DFT results

Crystal & Space group & Case & Theory & Remark & Seebeck coefficient at 300 K (doping 1e+18 per cm³) [μV/K] & Seebeck coefficient at 300 K (doping 1e+19 per cm³) [μV/K] & Seebeck coefficient at 300 K (doping 1e+20 per cm³) [μV/K] & Seebeck coefficient at 300 K (doping 1e+21 per cm³) [μV/K] \\
\hline
orthorhombic AgPS$_{4}$Zn & Pna2$_{1}$, orthorhombic & p-type conduction & HSE06 + spin-orbit coupling & - & 510 & 316 & 155 & 68 \\
HgF2 & Fm-3m & holes & r2SCAN + spin-orbit coupling & The undoped crystal's own electrons and holes change the coefficient by 10 μV/K or more up to 10¹⁸ per cm³ at 900 K, and the second set's often at heavier doping and lower temperature too. Those values hang on the gap, and on giving electrons and holes the same relaxation time. r2SCAN usually makes a gap too narrow. HSE06 gives these bands a gap of 2.48 eV & 606 & 409 & 221 & 111 \\
monoclinic As$_{2}$Zn & - & p-type conduction & r2SCAN + spin-orbit coupling & The undoped crystal's own electrons and holes change the coefficient by 10 μV/K or more up to 10¹⁸ per cm³ at 600 K and up to 10¹⁹ at 900 K, and the second set's often at heavier doping and lower temperature too. Those values hang on the gap, and on giving electrons and holes the same relaxation time. r2SCAN usually makes a gap too narrow. HSE06 gives these bands a gap of 0.91 eV & 464 & 270 & 100 & 24 \\
triclinic Ba$_{3}$Ca$_{2}$O$_{12}$SrW$_{2}$ & P1, triclinic & p-type conduction & HSE06 + spin-orbit coupling & - & 758 & 559 & 361 & 163 \\
SrLa2WO7 & P21/c & holes & HSE06 + spin-orbit coupling & The holes are so heavy that they may hop rather than move in bands, which the calculation assumes & 713 & 515 & 319 & 142 \\
monoclinic BaN$_{4}$Ta$_{2}$ & Cc, monoclinic & p-type conduction & r2SCAN + spin-orbit coupling & - & 665 & 467 & 272 & 100 \\
tetragonal AlSb & P4$_{2}$/mnm, tetragonal & p-type conduction & r2SCAN + spin-orbit coupling & The undoped crystal's own electrons and holes change the coefficient by 10 μV/K or more up to 10¹⁸ per cm³ at 900 K, and the second set's often at heavier doping and lower temperature too. Those values hang on the gap, and on giving electrons and holes the same relaxation time. r2SCAN usually makes a gap too narrow. HSE06 gives these bands a gap of 1.12 eV & 384 & 206 & 95 & 30 \\
elpasolite Cs$_{2}$F$_{6}$InNa & - & p-type conduction & r2SCAN + spin-orbit coupling & The holes are so heavy that they may hop rather than move in bands, which the calculation assumes & 832 & 634 & 435 & 238 \\